First-principles data

At the CCSD(T)//ωB97X-D3(BJ) level, the gas-phase dissociative electron attachment e⁻ + TeHPh → TePh + H⁻ (remark: not checked against measurements) shows a 0 K thermochemical limit for the reaction of 1.93 eV.
At the CCSD(T)//ωB97X-D3(BJ) level, the gas-phase dissociative electron attachment e⁻ + HNEtMe → NEtMe + H⁻ (parent molecule: ethylmethylamine) (remark: not checked against measurements) shows a 0 K thermochemical limit for the reaction of 3.23 eV.
According to B2GP-PLYP-D3(BJ)//ωB97X-D3(BJ), the gas-phase dissociative ionization e⁻ + BiOF → BiO⁺ + F + 2 e⁻ (remark: not checked against measurements) has a 0 K thermochemical limit for the reaction of 11.90 eV.
At the ωB97M-V//ωB97X-D3(BJ) level, the gas-phase dissociative ionization e⁻ + Ru(MeCp) → Ru⁺ + MeCp + 2 e⁻ (remark: not checked against measurements; unsure, as CCSD(T) disagrees; an atom's spin-orbit lowering may be too small) shows a 0 K thermochemical limit for the reaction of 10.14 eV.